Calculated properties

r2SCAN+rVV10 with HSE06 band edges gives α-Ta(110)/orthorhombic strontium pyrotantalate (010) (remark: this method failed a lab check: a barrier's change between two metals on one substrate) a barrier height ΦBn of -0.153 eV and a barrier height ΦBp of 4.51 eV.

r2SCAN+rVV10 with HSE06 band edges predicts that Fm-3m ScSb(100) on F-43m GaN(110) (remark: this method failed a lab check: a barrier's change between two metals on one substrate) has a barrier height ΦBn of 0.774 eV and a barrier height ΦBp of 2.23 eV.

r2SCAN+rVV10 with HSE06 band edges predicts that fcc palladium(100)/tetragonal Cs₂HgO₂(110), fit 2 (remark: this method failed a lab check: a barrier's change between two metals on one substrate) has a barrier height ΦBn of 1.05 eV and a barrier height ΦBp of 2.36 eV.

r2SCAN+rVV10 with HSE06 band edges gives face-centered cubic silver(111)/tetragonal zinc phosphide (101), fit 3 (remark: this method failed a lab check: a barrier's change between two metals on one substrate) a barrier height ΦBn of 0.585 eV and a barrier height ΦBp of 0.587 eV.